Simulation summary

[r2SCAN+rVV10] free-standing ZrO2 slab (parent phase: polar orthorhombic Pca21, orientation: (001), cation layers: 8), polar axis: c, substitution: O → 2 F, substitutions per face per cell: 2, cell area: 27 Å², face labels: by as-cut polarization (remark: not checked against measurements; the film left that phase as it relaxed, and what it became depends on the search): area-normalized excess energy ΔE/2A (average of both faces, relative to the crystal and free HF and H2O at 0 K) = -1.410 J/m^2, E_rel w.r.t. bulk monoclinic P21/c, HF(g) and H2O(g) at 0 K = -258.9 meV per cation, vacuum level of the positively polarized surface relative to the negatively polarized surface = 0.01 eV
[one-shot HSE06 on r2SCAN+rVV10 orbitals and geometries] isolated slab with 3 metal-atom layers built from bulk P42/nmc Hf0.5Zr0.5O2 in the (101) orientation, indexed on a 3.6 × 3.6 × 5.2 Å cell, Hf and Zr in alternate planes, in-plane lattice relaxed, with areas as cut, bare (remark: not checked against measurements; the film left that phase as it relaxed, and what it became depends on the search): surface excess energy per unit area relative to the parent crystal, averaged over both sides = 0.913 J/m^2, ΔE_tot w.r.t. the bulk P21/c phase = 554.0 meV per cation
[PBEsol on r2SCAN+rVV10 geometries] a free-standing (001) film of 6 cation layers cut from polar orthorhombic (Pca21) HfO2, polar axis c, with 2 × (O added as a peroxide) on each face per 26 Å² cell, faces named by its polarization as cut (remark: not checked against measurements; the film left that phase as it relaxed, and what it became depends on the search): slab energy in excess of the bulk crystal and free O2 at 0 K, divided by the total area of both surfaces = 1.760 J/m^2, ΔE vs. bulk m-phase (P21/c) and free O2 at 0 K = 539.7 meV per cation, vacuum level of the positively polarized surface relative to the negatively polarized surface = 0.00 eV